First-principles data

Crystal & Space group & Functional & DOS within ~0.2 eV of E$_{F}$ [states/eV per atom] & Average band velocity magnitude at E$_{F}$ [10⁵ m/s] & G$_{H}$ [GPa] & Young's modulus (Voigt–Reuss–Hill average) [GPa] & Second-order elastic constant C$_{11}$ [GPa] & Second-order elastic constant C$_{12}$ [GPa] \\
\hline
AuAg2In & P3m1 & PBEsol & 0.222 & 11.03 & 24.33 & 67.76 & 122.3 & 89.21 \\